Calculated properties

Compound; Case; Functional; Remark; Result
gaseous Cu(O2CH)2; name: bis(formato)copper; ωB97M-V//ωB97X-D3(BJ); "not checked against measurements; the double hybrid and the other functionals disagree"; "vertical electron affinity 1.44 eV; EA (adiabatic, to the rearranged anion) 2.86 eV; vertical detachment energy of the rearranged negative ion 4.28 eV"
gaseous HfH; name: hafnium monohydride; r2SCAN-D4//ωB97X-D3(BJ); not checked against measurements; "vertical electron affinity 0.54 eV; AEA 0.51 eV; negative-ion vertical detachment energy 0.64 eV"